Formula & Space group & System & Method & Result \\
\hline
Ge$_{2}$NbNiSi$_{2}$ & F222 & - & PBE & formation energy 0.0 eV/atom \\
HfO$_{8}$Sn$_{3}$ & P2/m & - & PBEsol & electron effective mass 0.25 m_e \\
B2 HfRu & Pm-3m & - & PW91 & elastic constant C44 76.95 GPa; Poisson's ratio (Hill average) 0.293; longitudinal speed of sound in a polycrystal 4.900 km/s; transverse speed of sound in a polycrystal 2.652 km/s; elastic Debye temperature 342.2 K \\
GeSi$_{3}$ & P3m1 & -1.6% uniaxial strain along [0001] & GW (G0W0 from PBE) & calculated smallest direct gap 1.061 eV \\